crystal  symmetry  case  functional  electron affinity (EA) [eV]
In2GaPSb2  P3m1  (11-20) surface plane, film thickness 6.5 Å  WC  4.41
tolovkite (IrSbS)  -  (001) surface plane, film thickness 12.1 Å  PBEsol  4.57